Simulation summary

Compound & Method & Specific interface energy γ_i [J/m²] \\
\hline
NiSi2/Si(001) contact, with Ba segregation & r²SCAN & 0.75 \\
RuZn3/α-Ga2O3(0001) contact & r²SCAN & 0.60 \\
Y3Si5/InP(110) contact & r²SCAN & -0.08 \\
VPt2/ZnSe(001) contact & r²SCAN & 1.37 \\
ZrSi on BeTe(001) & r²SCAN & 1.14 \\
Rh2Sn on Si(001) & r²SCAN & -0.73 \\
Nb3Pb/AlN(000-1) contact & r²SCAN & 2.14 \\
Nb5Si3/3C-SiC(001) contact & r²SCAN & 1.59 \\
La2Sn5 on BAs(001) & r²SCAN & -0.13 \\
Hf2Si/Si(001) contact, with Au segregation & r²SCAN & 0.93 \\
Mo/4H-SiC(000-1) contact & r²SCAN & 1.80 \\
Cr on AlGaN2(0001) & r²SCAN & 1.71 \\
Rh2Si/Si(110) contact & r²SCAN & 0.13 \\
IrSn/InP(001) contact & r²SCAN & 0.76 \\
ZrRu2/Si(111) contact & r²SCAN & -0.58 \\
BeCu/SiGe(001) contact & r²SCAN & 1.21 \\